First-principles data

formula & symmetry & functional & remark & result \\
\hline
TiVCP & P63mc & r²SCAN & metallic, and in good metals electrons carry most of the heat & bulk over shear modulus 1.38; longitudinal sound speed 9.18 km/s; transverse sound speed 5.57 km/s; mean sound speed 6.16 km/s; Debye temperature 807 K; minimum lattice thermal conductivity 2.2 W/(m K) \\
NaIn2SbO6 & No. 146 & r²SCAN & - & nearest neighbours (Sb–O) 1.99 Å; nearest neighbours (In–O) 2.10 Å; nearest neighbours (Na–O) 2.24 Å \\
TiAlGe & Cmcm & r²SCAN & - & volume 15.7 Å³ per atom \\
Ca3Ir2Ge3 & Cmcm & r²SCAN & - & width of hyperbolic range 0.00 eV; mean interband ε2 from 800 to 2500 nm 29 \\
Cs3Rb2NpS6 & C2/m & r2SCAN+rVV10 shifted to the HSE06 gap & - & refractive index at 589 nm (along b) 2.53; refractive index at 589 nm (at 15° from a) 2.55; refractive index at 589 nm (at 34° from c) 2.67 \\
SrCa3F8 & No. 221 & r²SCAN & - & electron effective mass 0.59 electron masses \\
KNa4Cu3Cl12 & No. 204 & r²SCAN & - & nearest neighbours (Cu–Cl) 2.25 Å; nearest neighbours (Na–Cl) 2.75 Å; nearest neighbours (K–Cl) 3.65 Å \\
Fe7Co & No. 47 & r²SCAN & - & magnetisation 2.55 T; spin polarisation at Fermi level -59 % \\